Simulation summary

Pb2H2Cl4 [P21/c] by r2SCAN+rVV10 => mean distance from the Pb site to its first shell of neighbours 2.445 Å